Simulation summary

Formula, Symmetry, Method, Result
Zn2Mg10Sr, Fmmm, DFT-r2SCAN, elastic constant (C11) 65.6 GPa; elastic constant (C12) 25.2 GPa; elastic constant (C13) 25.1 GPa; elastic constant (C22) 75.0 GPa; elastic constant (C23) 25.7 GPa; elastic constant (C33) 65.1 GPa
CoFe2CrP2, Pmc2_1, DFT-r2SCAN, bulk modulus 152 GPa